At the r²SCAN level, an In atom (bonded to 6 O; 2.63 Å from the defect) at interstitial H (charge +1; as a hydroxyl; nearest metals In at 2.6 Å, In at 2.6 Å, In at 2.7 Å, In at 2.7 Å and In at 2.8 Å) in amorphous InGaZnO_x (In/Ga/Zn molar ratio 5/1/3) (remark: such values missed their lab check, which had only other elements; a learned potential made the glass) shows a quadrupole coupling constant C_Q of ¹¹⁵In of -178 MHz and an EFG tensor asymmetry of 0.75.